DFT results

LAK on r2SCAN geometries gives GaN (hexagonal, P63mc) with 6.25% Sn occupancy on the N site (2.7×10²¹ cm⁻³) (periodic array of neutral dopants, at the undoped r2SCAN lattice, no spin-orbit coupling) (remark: not checked against measurements) a magnetic moment per dopant atom of 0.56 Bohr magnetons, a local magnetic moment of Sn of 0.20 Bohr magnetons and a mag. moment on the atoms bonded to Sn of 0.09 Bohr magnetons.

HSE06 on r2SCAN+rVV10 geometries gives 2H-phase MoSe₂ (P63/mmc) with 4.17% Re-for-Mo substitution (dopant concentration 6.7×10²⁰ cm⁻³) (bulk layered crystal, periodic array of neutral dopants, at the undoped r2SCAN+rVV10 lattice, no spin-orbit coupling) (remark: not checked against measurements; unreliable, as the coarse k-mesh may polarize the carriers falsely) a magnetic moment per dopant atom of 0.23 Bohr magnetons, a local magnetic moment of Re of -0.02 Bohr magnetons and a mag. moment on the atoms bonded to Re of -0.01 Bohr magnetons.